First-principles data

[rev-vdW-DF2] the reaction Ru(dmpd)* + O* → Ru(CH3C(CH)CHC(CH2)CH3)* + OH* on Ru(0001), dmpd: 2,4-dimethylpentadienyl (remark: this method missed its lab check): barrier height from the separately adsorbed reactants = 1.88 eV